DFT results

Al₃Ir (P6₃/mmc), freestanding [21̄1̄0]-oriented nanowire, 0.43 nm in diameter,, wire stoichiometry Al₃Ir, 4 atoms in the 1D unit cell, temperature 300 K, axial current flow
functional: RPBE on rescaled r2SCAN geometries
remark: not checked against measurements; run without spin, though it may be magnetic
ballistic quantum conductance at ΔE_F = -0.2 eV: 1.01 G₀
ballistic quantum conductance at ΔE_F = -0.1 eV: 1.11 G₀
ballistic quantum conductance at ΔE_F = +0.1 eV: 1.96 G₀
ballistic quantum conductance at ΔE_F = +0.2 eV: 1.88 G₀

Ni2Al3 (P-3m1), free-standing 0.59 nm diameter [0001] nanowire, 10 atoms per repeat, as Al6Ni4, 300 K, current along the wire
functional: r2SCAN
remark: not checked against measurements
ballistic quantum conductance at ΔE_F = -0.2 eV: 3.34 G₀
ballistic quantum conductance at ΔE_F = -0.1 eV: 2.93 G₀
ballistic quantum conductance at ΔE_F = +0.1 eV: 0.925 G₀
ballistic quantum conductance at ΔE_F = +0.2 eV: 1.24 G₀